First-principles data

1. Cu2PdY3(110) surface in P4/mmm, 9.7 Å film: HISS work function Φ 3.2 eV
2. SnNiCuAg(010) surface in Ama2, 8.9 Å film: SevenNet-l3i5 (machine-learned potential) surface energy per unit area 0.7 J m-2